{"compound": "InGaZnO4 in the amorphous phase", "system": "Ga atom (bonded to 4 O at 1.81 to 1.88 Å), quenched, defect-free, sample ID 8", "method": "r2SCAN", "remark": "such values missed their lab check; a learned potential made the glass", "C_Q(⁷¹Ga) [MHz]": -14.3, "quadrupolar asymmetry": 0.26}